When a (110)-cut slab of RbScO2 (about 10 Å thick, orientation given in the ordered crystal's axes, with potassium in place of the outermost rubidium) is calculated with DFT (LDA), the ionization potential (IP) is 4.73 eV.
We ran DFT-r2SCAN on the (010) surface of RbCl2F (Cm) (6.9 Å film) and found that its ionization potential (IP) is 6.39 eV.